Simulation summary

| Compound | Symmetry | Case | Functional | Remark | ¹⁴N Fermi contact hyperfine constant [MHz] | ¹⁴N anisotropic hyperfine constant b (A∥ = a + 2b) [MHz] |
|---|---|---|---|---|---|---|
| wurtzite AlN | P63mc | Mg on Al's site next to Zn on Al's site, charge 0, spin 1, about Cs symmetry, nucleus: N with 2 Al at 1.88 Å, 1 Mg at 2.06 Å and 1 Zn at 2.06 Å, with the most spin | r2SCAN on HSE06 geometries | in a test radical the isotropic part was over 25% off the all-electron value | 16.0 | 11.2 |